{"formula": "CdSb2", "sg": "No. 98", "case": "temperature: 300, bands: hse06, carriers: holes, doping: 19", "xc": "AMSET without the carriers' screening of phonons (r2SCAN's bands fitted to HSE06's, with spin-orbit coupling)", "mobility of holes at 300 K by AMSET [cm²/(V s)]": 213, "mobility of holes at 300 K by AMSET along the second-best axis [cm²/(V s)]": 160, "share of polar phonons in the pure crystal's scattering of holes at 300 K [%]": 98, "rate at which polar phonons scatter holes in the pure crystal at 300 K [per ps]": 28.2, "mobility with 10¹⁹ holes per cm³ at 300 K by AMSET [cm²/(V s)]": 142, "conductivity with 10¹⁹ holes per cm³ at 300 K by AMSET [S/cm]": 228}
{"formula": "La3TeI7", "sg": "P3m1", "xc": "HSE06 hybrid DFT", "computed least direct gap [eV]": 3.07}
{"formula": "CuO2Tm", "sg": "No. 166", "case": "temperature: 300, mass of: Tm, mass: 27.0", "xc": "Boltzmann equation in r2SCAN+U, with Tm's mass set to 27", "share of the lattice thermal conductivity that is tunnelling between modes at 300 K by the Boltzmann equation in r2SCAN+U, with one element's mass changed [%]": 0.93, "share of the heat-carrying phonons' scattering that is by four-phonon collisions at 300 K by the Boltzmann equation in r2SCAN+U, with one element's mass changed [%]": 12.0, "free path beyond which half of the heat is carried at 300 K by the Boltzmann equation in r2SCAN+U, with one element's mass changed [nm]": 30.8, "lattice thermal conductivity along a at 300 K by the Boltzmann equation in r2SCAN+U, with one element's mass changed [W/(m K)]": 25.91, "lattice thermal conductivity along b at 300 K by the Boltzmann equation in r2SCAN+U, with one element's mass changed [W/(m K)]": 25.91, "lattice thermal conductivity along c at 300 K by the Boltzmann equation in r2SCAN+U, with one element's mass changed [W/(m K)]": 30.59}
{"formula": "Ba2HgS3", "sg": "No. 62", "case": "temperature: 300", "xc": "Boltzmann equation in the hybrid HSE06", "mean lattice thermal conductivity at 300 K by the Boltzmann equation in HSE06 [W/(m K)]": 1.02, "lattice thermal conductivity in its worst direction at 300 K by the Boltzmann equation in HSE06 [W/(m K)]": 0.76, "ratio of the best direction's lattice thermal conductivity to the worst's at 300 K by the Boltzmann equation in HSE06": 1.87, "mean width of the phonons, as a share of their frequency, at 300 K by the Boltzmann equation in HSE06 [%]": 4.64, "share of the lattice thermal conductivity that is tunnelling between modes at 300 K by the Boltzmann equation in HSE06 [%]": 15.08}
{"formula": "Ca4O19Ta6", "sg": "No. 197", "xc": "HSE06 hybrid DFT", "computed least direct gap [eV]": 4.35, "computed band gap with spin-orbit coupling [eV]": 4.36, "density [g/cm³]": 6.46, "energy above competing phases [meV/atom]": 103}
{"formula": "hafnium oxysulfide", "sg": "No. 198", "case": "(110) facet", "xc": "r2SCAN meta-GGA", "surface energy [J/m²]": 1.0}
{"formula": "Na2MgMnF6", "sg": "Pna21", "xc": "a learned potential, harmonic, on a structure that the potential relaxed and DFT didn't", "lowest optical phonon at Γ (negative if imaginary) by a learned potential [cm⁻¹]": 59, "highest phonon at Γ without the LO shift by a learned potential [cm⁻¹]": 528, "lowest phonon among the waves that double the cell (negative if imaginary) by a learned potential [cm⁻¹]": 46, "most imaginary phonon (negative, or 0 if there is none) by a learned potential [cm⁻¹]": 0, "top of the phonon spectrum by a learned potential [cm⁻¹]": 548, "mean phonon frequency by a learned potential [cm⁻¹]": 258}
{"formula": "GeO6Si2", "sg": "No. 19", "case": "(010) facet", "xc": "r2SCAN meta-GGA", "ionization potential [eV]": 8.5}